Computed values

At the r²SCAN+rVV10 level, Li2BaCaBi2 (P-3m1) shows a magnetization M of 0.00 μB/atom.